Simulation summary

1. Co2Ga3 [P-3m1]: r²SCAN, for the best-conducting or the mean polarisation (remark: above a zero of ε1 at 1.91 eV that is too damped to count) lowest plasmon energy for the electric field along the most conductive direction or averaged over directions 16.09 eV
2. LiGe [I41/amd]: r²SCAN, for the best-conducting or the mean polarisation lowest plasmon energy for the electric field along the most conductive direction or averaged over directions 15.82 eV
3. Sc3Zr3TaN8 [P2/m]: r²SCAN, for the best-conducting or the mean polarisation lowest plasmon energy for the electric field along the most conductive direction or averaged over directions 1.68 eV
4. Hf3TaC2N2 [R-3m]: r²SCAN, for the best-conducting or the mean polarisation lowest plasmon energy for the electric field along the most conductive direction or averaged over directions 2.66 eV
5. Y14Cu2P6S7 [R-3m]: r²SCAN, for the best-conducting or the mean polarisation lowest plasmon energy for the electric field along the most conductive direction or averaged over directions 1.96 eV
6. Ca2HfN2 [R-3m]: r²SCAN+rVV10, for the best-conducting or the mean polarisation lowest plasmon energy for the electric field along the most conductive direction or averaged over directions 2.29 eV
7. Pt2CuAl6 [P-3m1]: r²SCAN, for the best-conducting or the mean polarisation (remark: above a zero of ε1 at 2.75 eV that is too damped to count) lowest plasmon energy for the electric field along the most conductive direction or averaged over directions 17.00 eV
8. L12 LuAl3: r²SCAN, for the best-conducting or the mean polarisation (remark: above a zero of ε1 at 1.13 eV that is too damped to count) lowest plasmon energy for the electric field along the most conductive direction or averaged over directions 15.76 eV
9. LaSnSe [P4/nmm]: r²SCAN, for the best-conducting or the mean polarisation (remark: above a zero of ε1 at 2.07 eV that is too damped to count) lowest plasmon energy for the electric field along the most conductive direction or averaged over directions 13.93 eV
10. LiGe3As3 [R3m]: r²SCAN+rVV10, for the best-conducting or the mean polarisation (remark: above a zero of ε1 at 1.36 eV that is too damped to count) lowest plasmon energy for the electric field along the most conductive direction or averaged over directions 17.32 eV
11. Sc3O4 [Fd-3m]: r²SCAN, for the best-conducting or the mean polarisation lowest plasmon energy for the electric field along the most conductive direction or averaged over directions 1.97 eV
12. Zr7B2N6 [P-3m1]: r²SCAN, for the best-conducting or the mean polarisation (remark: above a zero of ε1 at 2.89 eV that is too damped to count) lowest plasmon energy for the electric field along the most conductive direction or averaged over directions 15.66 eV